ZnCl$_2$, sheet, +1% in-plane biaxial strain by revPBE+D3(BJ) → wavenumber of the lowest-lying optical phonon at the Brillouin zone centre (negative if imaginary) 117.8 cm⁻¹